{"compound": "YLu3Sb2Se2", "space_group": "Cm", "method": "r2SCAN+SOC", "E_f [eV/atom]": -1.56}
{"compound": "Hf3Ag2AuZn6", "space_group": "Immm", "method": "r2SCAN meta-GGA", "E_f [eV/atom]": -0.12}